Simulation summary

* MgCdSe2 [Cm]: DFT (PBEsol) formation energy -0.89 eV per atom
* Ti2In [P63/mmc]: DFT (r2SCAN) formation energy -0.19 eV per atom
* CdSnBi2 [I-42d]: DFT (r2SCAN) formation energy 0.05 eV per atom
* Bi2SnO5 [Cmc21]: MACE-MPA-0 (machine-learned potential) formation energy -1.49 eV per atom
* Sb2OSSe [C2/m]: MS-B86bl (remark: doubtful: it includes the strain energy of another functional's geometry) formation energy -0.50 eV per atom
* CdZn3S4 [Cm]: hybrid DFT (HSE06) formation energy -0.91 eV per atom
* Al2SnI2Br4 [P1]: DFT-LDA (remark: doubtful: it includes the strain energy of another functional's geometry) formation energy -1.02 eV per atom
* LaZnAl [Pnma]: SevenNet-l3i5 (machine-learned potential) formation energy -0.47 eV per atom
* Pd3PtNi4Ge2Ti2 [I4mm]: DFT-LDA (remark: doubtful: it includes the strain energy of another functional's geometry) formation energy -0.40 eV per atom
* SrScCuSeTe2 [Cmcm]: TM (remark: doubtful: it includes the strain energy of another functional's geometry) formation energy -1.27 eV per atom
* HfW3N2 [P4mm]: r²SCAN+SOC formation energy -0.63 eV per atom
* Y6RhZn5 [Cmmm]: optPBE-vdW (remark: doubtful: it includes the strain energy of another functional's geometry) formation energy -0.50 eV per atom
* CdHg3SSe3 [Amm2]: MACE-MPA-0 (machine-learned potential) formation energy -0.30 eV per atom
* Ta2NiPd11Al2 [I4/mmm]: DFT (r2SCAN) formation energy -0.58 eV per atom
* Ru5Ni6Co [Immm]: PET-OMat-S (machine-learned potential) formation energy 0.16 eV per atom
* RbKCl4 [P-1]: DFT (PBEsol) formation energy -1.38 eV per atom